GGA-PBEsol predicts that Fe3Co2Pd in P-3m1 has an E$_{form}$ of 0.07 eV per atom.